Simulation summary

When Y4Ir7Pb6 in Im-3m, no. 229 is calculated with HSE06, the density of electronic states g(E) within roughly 0.4 eV on either side of the Fermi level is 0.295 states/eV per atom. We ran PET-MAD-S 1.6 (machine-learned potential) on Ni2Cu2Al3 in I4mm, no. 107 (+2.4% (001) biaxial strain) and found that its average volume per atom is 12 A^3/atom. When Ti3Co5Al4 in Pmm2 is calculated with AM05, the calculated energy band gap is 0.0 eV. We ran LDA on Cu3TeF8 in C222, no. 21 (lattice fixed to that of Ag3TeF8) (remark: doubtful: it relaxed to a cell whose proportions differ from the given one's by over 8%) and found that its calculated energy band gap is 0.0 eV. We ran HSEsol on Co2AlSi in Fm-3m (spins alternating (001) planes) and found that its calculated energy band gap is 0.0 eV. We ran G0W0+BSE on Ge2ZrSnO6 in P4/mmm and found that its median photon energy of the optical transitions is 4.313 eV. We ran r2SCAN on Li6Bi2SC4O16 in Fd-3, no. 203 and found that its density ρ is 4.129 g cm⁻³, its ⟨d_NN⟩ is 1.568 Å, its a is 13.68 Å and its ⟨d_NN⟩ (Li site, 6-fold coordination) is 2.222 Å. We ran r2SCAN on RhZn2Ga in P21/m, no. 11 (+0.5% (001) biaxial strain) and found that its distance from Zn to its farthest first-shell neighbor is 2.881 Å and its strain component in the direction normal to (001) is -0.362 %.